Calculated properties

| compound | system | method | remark | bond length O-Cu [Å] | bond length O-C (to the adsorbate) [Å] |
|---|---|---|---|---|---|
| bare Cu2O (111) substrate | surface O atom (bonded to Cu, and to C of the adsorbate; 1.3 Å above the adsorbate-free surface's top heavy atom) beside reacted 1,3-dimethylimidazol-2-ylidene (turned into C5H8N2O (with O from the slab, with no bond to the surface)), coverage 0.81 × 10¹⁴ cm⁻² | r2SCAN+rVV10 | another termination may be more stable; the surface is metastable, as it has a lower form; includes a rearrangement of the slab; other products may be lower | 1.87 | 1.26 |